monolayer PdSe2 on Cd(10-10) by r2SCAN+rVV10 with HSE06 band edges (remark: this method failed a lab check: a barrier's change between two contacts, against spectra) -> electron barrier 0.663 eV, hole barrier 1.58 eV
film of tetragonal CoPt(100) on antifluorite Na<sub>2</sub>Te(110), fit 2 by r2SCAN+rVV10 with HSE06 band edges (remark: this method failed a lab check: a barrier's change between two metals on one substrate) -> electron barrier 1.11 eV, hole barrier 1.61 eV
film of α-Ta(110) on rhombohedral IrF<sub>3</sub>(01-12), fit 4 by r2SCAN+rVV10 with HSE06 band edges (remark: this method failed a lab check: a barrier's change between two metals on one substrate) -> electron barrier 2.25 eV, hole barrier 0.980 eV
film of orthorhombic Pd<sub>7</sub>Se<sub>4</sub>(010) on rhombohedral GeTe(11-20) by r2SCAN+rVV10 with HSE06 band edges (remark: this method failed a lab check: a barrier's change between two metals on one substrate) -> electron barrier 0.852 eV
film of tetragonal MoO<sub>2</sub>(101) on palmierite-type Sr<sub>3</sub>V<sub>2</sub>O<sub>8</sub>(01-12), fit 3 by r2SCAN+rVV10 with HSE06 band edges (remark: this method failed a lab check: a barrier's change between two metals on one substrate) -> electron barrier 1.06 eV, hole barrier 4.17 eV
P63/mmc Tb(10-10) on I4/mmm Ba3In2O6(001) by r2SCAN+rVV10 with HSE06 band edges (remark: this method failed a lab check: a barrier's change between two metals on one substrate; 4f levels left out) -> electron barrier -0.550 eV, hole barrier 2.67 eV
film of bcc Nb(110) on monoclinic ZnWO<sub>4</sub>(010) by r2SCAN+rVV10 with HSE06 band edges (remark: this method failed a lab check: a barrier's change between two metals on one substrate) -> electron barrier 0.349 eV, hole barrier 4.00 eV
film of hexagonal Ru(0001) on phase III KNO<sub>3</sub>(11-20) by r2SCAN+rVV10 with HSE06 band edges (remark: this method failed a lab check: a barrier's change between two metals on one substrate) -> electron barrier 0.510 eV, hole barrier 4.54 eV
film of Ir(111) on Sc<sub>2</sub>Si<sub>2</sub>O<sub>7</sub>(110) by r2SCAN+rVV10 with HSE06 band edges -> electron barrier 2.46 eV
film of α-W(110) on trigonal BaMg<sub>2</sub>Sb<sub>2</sub>(0001), fit 2 by r2SCAN+rVV10 with HSE06 band edges (remark: this method failed a lab check: a barrier's change between two metals on one substrate) -> electron barrier 0.225 eV, hole barrier 0.941 eV
film of hexagonal NdGa<sub>2</sub>(0001) on cubic Rb<sub>2</sub>Se(111) by r2SCAN+rVV10 with HSE06 band edges (remark: this method failed a lab check: a barrier's change between two metals on one substrate; 4f levels left out) -> electron barrier -0.0524 eV, hole barrier 2.68 eV
film of α-Al(111) on orthorhombic Ca<sub>2</sub>Si(001) by r2SCAN+rVV10 with HSE06 band edges (remark: this method failed a lab check: a barrier's change between two metals on one substrate) -> electron barrier 0.525 eV, hole barrier 0.152 eV
film of hexagonal ZrB<sub>2</sub>(11-20) on tetragonal BaTiO<sub>3</sub>(100) by r2SCAN+rVV10 with HSE06 band edges (remark: this method failed a lab check: a barrier's change between two metals on one substrate) -> electron barrier 0.219 eV, hole barrier 3.07 eV
film of α-Al(111) on tetragonal KInTe<sub>2</sub>(110), fit 2 by r2SCAN+rVV10 with HSE06 band edges (remark: this method failed a lab check: a barrier's change between two metals on one substrate) -> electron barrier 0.811 eV, hole barrier 0.799 eV
film of fcc Pt(100) on tetragonal Ba<sub>2</sub>OTe(001) by r2SCAN+rVV10 with HSE06 band edges (remark: this method failed a lab check: a barrier's change between two metals on one substrate) -> electron barrier 0.228 eV, hole barrier 2.19 eV
film of WC-type MoP(10-11) on cubic CrN(100) by r2SCAN+rVV10 with HSE06 band edges (remark: this method failed a lab check: a barrier's change between two metals on one substrate) -> electron barrier 0.436 eV, hole barrier 1.18 eV